Task: estimate the PET-MAD-S 1.6 (machine-learned potential) result for Ga6P3AsSb2 (P3m1).
Answer: ΔEf -0.35 eV atom⁻¹